Q: What does GGA-PBEsol give for MoTa$_{4}$C$_{5}$ (R$\bar{3}$m)?
A: The volume is 10.8 Å³ per atom.